First-principles data

Crystal & Symmetry & Theory & Remark & Volume [Å³ per atom] \\
\hline
CoZn3 & I4/mmm, No. 139 & HSE & doubtful: a missing or small moment may come from starting with too little spin, or none & 13 \\
4H-SnS2 & P63mc & rev-vdW-DF2 & - & 23 \\